PBEsol run on trigonal GaInNSb (No. 156), under biaxial strain of +2% in the (0001) plane finished: a-axis lattice constant = 3.953 Å, lattice constant c = 6.506 Å, density = 6.042 g/cm^3, ⟨dNN⟩ = 2.197 Å, minimum first-shell distance around Ga = 1.935 Å, longest center-to-vertex distance in the Ga coordination polyhedron = 1.935 Å
PBE run on orthorhombic BFeNi (No. 38) finished: a-axis lattice constant = 4.222 Å, b lattice parameter = 7.099 Å, lattice constant c = 7.126 Å, density = 7.797 g/cm^3, ⟨dNN⟩ = 2.127 Å, minimum first-shell distance around Fe = 2.148 Å